DFT results

With SevenNet-0+D3(BJ) (machine-learned potential), we obtain for ordered Mg₀.₂₅Zn₀.₇₅O [Cc] a relative energy E_rel (reference: Pm ordering) of 0.125 meV/atom.